DFT results

[PBEsol ΔSCF on r²SCAN+rVV10 geometries] unfunctionalized (0001) face of hexagonal La2O3, F atom (bonded to 3 La of the surface; F-surface La 2.38 to 2.65 Å) of reacted hexafluorobutadiene (split into 3 × F (on La) and C4F3 (on La and O)), 0.83 nm⁻² coverage (remark: not checked against measurements; other products may be lower; a little less sure, as it converged slowly): core-level F 1s binding-energy shift (relative to F bonded to C in gaseous C4F6, F-C 1.31 Å) = -5.86 eV
[HSE06 on r²SCAN geometries] a-In-Ga-O (cation ratio In:Ga = 1:1), O atom (bonded to 2 In and 1 Ga; 3.95 Å from the defect) at interstitial H (charge -1; as H on metal; nearest metals Ga at 1.5 Å, In at 2.0 Å, In at 2.8 Å, Ga at 3.1 Å and In at 3.5 Å) (remark: such values missed their lab check; a learned potential made the glass; usually not the lowest form at this charge): quadrupole coupling C_Q of ¹⁷O = -4.67 MHz
[r²SCAN+rVV10] bare Al(111), reaction SiH2Cl2 → SiH2Cl* + Cl* (dissociative adsorption), 1.10 nm² cell (remark: this method missed its lab check on barriers; a higher saddle may lie on the way; a lower path may exist): activation barrier (from the adsorbed state) = 1.08 eV, transition-state energy (relative to the separated reactants) = 0.37 eV, reverse barrier = 1.01 eV, overall barrier (largest rise from any state to a later one) = 1.08 eV
[rev-vdW-DF2] clean rutile SnO2 (110) surface, ordered monolayer of the thiol C11H22S (R-SH → RS* + H*, R = undec-10-enyl, H* on a surface anion), coverage 2.33 molecules nm⁻², 1 per surface cell (remark: this kind of calculation missed its lab check; sensitive to the slab's thickness): monolayer thickness (from the uncoated surface's top atom to the molecules', not counting H) = 7.0 Å
[HSE06 on r²SCAN geometries] non-crystalline In–Ga–Zn oxide with [In]:[Ga]:[Zn] = 5:1:3, O atom (bonded to 2 In and 2 Zn; 2.75 Å from the defect) at two interstitial H from a split H2 (charge 0; as one H on metal and a hydroxyl; the metals nearest to either H are Zn at 1.7 Å, Zn at 2.0 Å, In at 2.5 Å, In at 2.6 Å and In at 2.6 Å) (remark: such values missed their lab check; a learned potential made the glass): quadrupole coupling C_Q of ¹⁷O = 2.89 MHz
[r2SCAN] amorphous In-Ga oxide (In:Ga = 1:2), O atom (of a hydroxyl; neighbours Ga at 1.96 Å (which has 5 O), In at 2.23 Å (6 O); H at 0.971 Å; 0.97 Å from the defect) at interstitial H (charge +1; as a hydroxyl; nearest metals Ga at 2.5 Å, Ga at 2.7 Å, Ga at 2.7 Å, In at 2.7 Å and Ga at 3.3 Å) (remark: not checked against measurements; a learned potential made the glass; without the cell's charged background, about 0.2 eV higher per unit of positive charge; with the core hole its sign may differ): initial-state O 1s binding-energy shift (relative to its element's mean in the defect-free film) = 0.53 eV, initial-state O 1s binding-energy shift (relative to the same atom without the defect) = 0.92 eV
[r²SCAN+rVV10//rev-vdW-DF2] dissociation of SiH2N(C(CH3)(NCH3))(CH3)* into SiHN(C(CH3)(NCH3))(CH3)* and H* on Co/Si-terminated CoSi2(110) (remark: not checked against measurements): reaction energy (each species adsorbed separately) = 0.06 eV
[PBEsol ΔSCF on r²SCAN+rVV10 geometries] bare anatase TiO2(101), Cl atom (bonded to Si; one of 5 alike) of intact adsorbed Si2Cl6, coverage 0.86 per nm² (remark: not checked against measurements; at best metastable, as a reacted form is lower): core-level Cl 2p3/2 binding-energy shift (relative to Cl bonded to Si in gaseous Si2Cl6) = -0.65 eV
[PBE0-D3(BJ)/SMD//B3LYP-D4] wet-etch step in which H3PO4 in water breaks the Ge-O bond of Ge(OH)3-OSiH3 (cluster model of the oxide formed on SiGe), plus 4 explicit H2O, etchant conc. 1 M, proceeding associatively (remark: this method missed its lab check): Gibbs energy of the product complex relative to the separated reactants (25 °C) = 12.4 kJ/mol
[RPBE-D3//r²SCAN+rVV10] RuCp2 adsorbed on bare tetragonal SrTiO3(001), SrO-ended, coverage 0.83 per nm², intact (remark: not checked against measurements; the real surface's reconstruction is left out): adsorption energy (negative if bound) = -1.21 eV
[r2SCAN] a-Ga-Zn-O (cation ratio Ga:Zn = 2:1), O atom (bonded to 2 Ga and 1 Zn; 2.93 Å from the defect) at an O vacancy (charge 0; the missing O was bonded to 3 Ga; nearest metals Ga at 1.4 Å, Ga at 1.9 Å, Ga at 2.7 Å, Zn at 3.2 Å and Ga at 3.5 Å) (remark: such values missed their lab check; a learned potential made the glass): quadrupole coupling C_Q of ¹⁷O = 4.73 MHz, field-gradient asymmetry η = 0.16
[PBEsol] in-plane migration of the substitutional Si plus Ni-site vacancy pair along the Σ3 (111)[1-10] symmetric tilt boundary of NiAl with the CsCl structure (remark: not checked against measurements; the defect's lowest form includes an antisite, and might come apart): segregation energy from the same defect in bulk NiAl (negative if bound) = -1.26 eV
[optB88-vdW//rev-vdW-DF2] bond-breaking step (CH3)2NNH2* → CH3N(CH2)NH2* + hydrogen adatom on rhodium (111) with a preadsorbed PF3 density of 3.0 nm⁻², simulation cell of 1.01 nm² in the surface plane (remark: the same calculation in rev-vdW-DF2 missed its lab check on clean surfaces' barriers; the barrier may be too high, as the path starts above the reactants' lowest state; the layer rearranges into a higher form than its reference, and a lower one may exist; any barrier to entering the layer is left out): energy of the transition state relative to the gas-phase reactant = -0.85 eV
[ωB97M-V with measured sublimation enthalpies] reaction 3 MoO2Cl2(g) + 4 NH3(g) → Mo(s) + 2 MoOCl3(g) + 2 H2(g) + 2 N2(g) + 4 H2O(g) (remark: this method missed its lab check): reaction enthalpy at 298 K = 0.54 eV
[B3LYP-D4/C-PCM with 12 explicit outer waters] [WO(C2HO4)(C2O4)2(H2O)]⁻(aq), pentagonal bipyramidal, singlet, ligand bound by 5 carboxyl O, protonated at carboxyl O; ligand, in any protonation state: oxalate: mean bond length from W to the ligand's carboxyl O = 2.077 Å, mean bond length from W to oxo = 1.702 Å, mean bond length from W to water = 2.059 Å, number of hydrogen bonds donated to the outer waters = 3, number of hydrogen bonds accepted from the outer waters = 7
[HSE06] 4H-SiC in P63mc, Mg on Si's site next to Ti on Si's site, 4H polytype, charge -1, spin 1/2, on the quasi-cubic site of Si and the quasi-cubic site of Si, about C1 symmetry, nucleus: Ti with 4 C at 1.92 to 2.03 Å, part of the defect, 4.97 Å from the atom with the most spin (remark: transition-metal guests' couplings missed their lab check; much of the isotropic part may be the PAW potential's error; the orbital term is left out, and may be large): isotropic ⁴⁷Ti hyperfine coupling a = 1.09 MHz